Computed values

CuRb₄CsSb₂ (R3̄m); DFT (r2SCAN); mixing enthalpy with respect to R3̄m Cs₅CuSb₂ and R3̄m Rb₅CuSb₂ -9.026 meV per atom